DFT results

crystal  space group  theory  formation energy [eV/atom]
Ni5Si  Cmmm, orthorhombic  r2SCAN  -0.26